Calculated properties

Task: estimate the r²SCAN result for interstitial O near the interface of HfO2/SiO2 on Si(001) (0.6 Å into the Si from interface 1, the upper (001) face of Si against SiO2, bonded to 2 Si at charge 0, Fermi level at the VBM of Si, against O2 molecules) (remark: one site in one model; the defect moves or rebonds away from this site; not converged with the cell's size; not checked against measurements).
Answer: formation energy (charge 0) -4.58 eV

Q: What does rev-vdW-DF2 give for Ir(PF3)4 adsorbed on Ir(111) with an N precoverage of 3.7 nm⁻² (A = 1.61 nm²) (remark: this method missed its lab check on clean surfaces; an adsorbed state may be short-lived)?
A: The formation energy (against Ir(s), HF(g), PH3(g) and H2(g)) is -8.39 eV.

Q: What does HSE06 give for amorphous indium gallium oxide (In:Ga = 2:1 in atomic ratio) with interstitial oxygen (where the defect of charge 0 is a peroxide species, first O coordinated to Ga at 1.92 Å and In at 2.18 Å, second to In at 2.15 and 2.26 Å, E_F at the bottom of the conduction band, with respect to 1/2 O2) (remark: a learned potential made the glass; not checked against measurements, and a related check on crystals missed; one site in one model)?
A: The formation energy (charge 0) is 0.90 eV and the formation energy (charge -2) is -0.69 eV.

Q: What does r2SCAN+rVV10//rev-vdW-DF2 give for CNH2/MoSi2(110) (tetragonal phase, Mo/Si-terminated) (remark: the same calculation in rev-vdW-DF2 missed its lab check)?
A: The formation energy (against CH4(g), NH3(g) and H2(g)) is 0.85 eV.